C8H32B6CrO2 (P21/c), at 1.5 GPa / r2SCAN+rVV10 (remark: not the ground state) / avg. NN distance r$_{NN}$: 1.178 Å / longest Cr–neighbour distance in the first coordination sphere: 1.983 Å
wolframite-type gallium tantalate (P2/c), under biaxial strain of +3% in the (001) plane, other dimensions fixed / DFT-HSE06 / avg. NN distance r$_{NN}$: 1.950 Å / d$_{min}$(Ga–first shell): 1.991 Å / longest Ga–neighbour distance in the first coordination sphere: 2.130 Å
Co$_4$WNb$_5$ (P4/mmm), lattice parameters set to Nb$_5$WMo$_4$ values / DFT-PBEsol / avg. NN distance r$_{NN}$: 2.762 Å / average of the 8 shortest interatomic distances from the Co site: 2.761 Å
NiW$_7$ (I4/mmm), lattice parameters set to Ta$_7$Ni values / DFT-r2SCAN / avg. NN distance r$_{NN}$: 2.804 Å / mean first-shell distance ⟨R⟩ for the W site: 2.985 Å
orthorhombic nickel germanide, +3.6% [100]/[001] shear strain / DFT-r2SCAN / avg. NN distance r$_{NN}$: 2.325 Å / d$_{min}$(Ni–first shell): 2.298 Å / longest Ni–neighbour distance in the first coordination sphere: 2.843 Å
W$_7$O$_6$F$_{30}$ (R$\bar{3}$), lattice parameters set to Te$_7$O$_6$F$_{30}$ values / r2SCAN+rVV10 / avg. NN distance r$_{NN}$: 1.849 Å / average of the 6 shortest interatomic distances from the W site: 1.856 Å
AlInScN$_3$ (P3m1), +2.4% axial strain along [0001] at fixed cross-section / DFT-r2SCAN / avg. NN distance r$_{NN}$: 2.029 Å / d$_{min}$(In–first shell): 2.124 Å / longest In–neighbour distance in the first coordination sphere: 2.240 Å
Ta5NbC3 (P31m), on the lattice of Hf5NbC3 / DFT-r2SCAN / avg. NN distance r$_{NN}$: 2.258 Å / average of the 3 shortest interatomic distances from the Ta site: 2.263 Å
SnCd$_2$Se$_3$S (Cm), +3.6% axial strain along [001] at fixed cross-section / DFT-HSE06 / avg. NN distance r$_{NN}$: 2.517 Å / d$_{min}$(Cd–first shell): 2.580 Å / longest Cd–neighbour distance in the first coordination sphere: 2.689 Å
Al$_5$In$_2$P$_6$As (R3m), under biaxial strain of +1.5% in the (11$\bar{2}$0) plane, other dimensions fixed / DFT-HSE06 / avg. NN distance r$_{NN}$: 2.416 Å / d$_{min}$(As–first shell): 2.460 Å / longest As–neighbour distance in the first coordination sphere: 2.662 Å
Mn$_2$Ag$_5$Sb (I4/mmm), lattice parameters set to Pd$_5$Mn$_2$Sb values / DFT-r2SCAN / avg. NN distance r$_{NN}$: 2.729 Å / average of the 12 shortest interatomic distances from the Ag site: 2.812 Å
BaBi2Al2O7 (R32), -3% uniaxial strain along [0001], other dimensions held / DFT-HSE06 / avg. NN distance r$_{NN}$: 1.881 Å / d$_{min}$(Al–first shell): 1.726 Å / longest Al–neighbour distance in the first coordination sphere: 1.760 Å
Pt2Co3Ni2Al7 (P2/m), +3% shear strain between [010] and [100] / DFT-PBEsol / avg. NN distance r$_{NN}$: 2.457 Å / d$_{min}$(Pt–first shell): 2.569 Å / longest Pt–neighbour distance in the first coordination sphere: 2.940 Å
HgCa$_2$C$_3$N$_6$ (C2/m), lattice parameters set to Cd$_2$HgC$_3$N$_6$ values / DFT-r2SCAN / avg. NN distance r$_{NN}$: 1.518 Å / average of the 6 shortest interatomic distances from the Ca site: 2.393 Å
AlNaTe$_2$ (I$\bar{4}$2d), lattice parameters set to AgAlTe$_2$ values / DFT-PBEsol / avg. NN distance r$_{NN}$: 2.626 Å / average of the 4 shortest interatomic distances from the Na site: 2.836 Å
GeSi$_7$C$_2$ (Imm2), +2.25% [010]/[001] shear strain / DFT-r2SCAN / avg. NN distance r$_{NN}$: 2.080 Å / d$_{min}$(Ge–first shell): 2.307 Å / longest Ge–neighbour distance in the first coordination sphere: 2.330 Å
Ni$_3$Pd$_2$Co$_2$ (Cm), +1.5% [010]/[100] shear strain / DFT-PBEsol / avg. NN distance r$_{NN}$: 2.500 Å / d$_{min}$(Co–first shell): 2.473 Å / longest Co–neighbour distance in the first coordination sphere: 2.635 Å
GaAl$_2$Cr$_6$B$_6$ (C2/m), under biaxial strain of +3% in the (100) plane, other dimensions fixed / DFT-r2SCAN / avg. NN distance r$_{NN}$: 2.037 Å / d$_{min}$(Al–first shell): 2.325 Å / longest Al–neighbour distance in the first coordination sphere: 2.325 Å
IrAg$_2$SrF$_8$ (P2/m), lattice parameters set to BaAg$_2$IrF$_8$ values / DFT-r2SCAN / avg. NN distance r$_{NN}$: 2.152 Å / average of the 8 shortest interatomic distances from the Sr site: 2.605 Å
Sn$_4$Ag$_2$In (C2/m), lattice parameters set to PdAg$_2$Sn$_4$ values / DFT-r2SCAN / avg. NN distance r$_{NN}$: 2.819 Å / average of the 8 shortest interatomic distances from the In site: 2.912 Å
Zr$_2$N$_2$Te (P$\bar{3}$m1), +1.5% axial strain along [11$\bar{2}$0] at fixed cross-section / DFT-r2SCAN / avg. NN distance r$_{NN}$: 2.349 Å / d$_{min}$(Zr–first shell): 2.157 Å / longest Zr–neighbour distance in the first coordination sphere: 2.191 Å
CdRhSr$_2$N (P4/mmm), lattice parameters set to Sr$_2$RhZnN values / DFT-PBEsol / avg. NN distance r$_{NN}$: 2.472 Å / average of the 8 shortest interatomic distances from the Cd site: 3.263 Å
Mg2Cd2ZnSe5 (P1), on the lattice of Mg2Cd2ZnS5 / DFT-PBEsol / avg. NN distance r$_{NN}$: 2.416 Å / average of the 4 shortest interatomic distances from the Se site: 2.455 Å
Li5MnPt6 (Immm), on the lattice of Mg5MnPt6 / DFT-r2SCAN / avg. NN distance r$_{NN}$: 2.703 Å / average of the 12 shortest interatomic distances from the Li site: 2.812 Å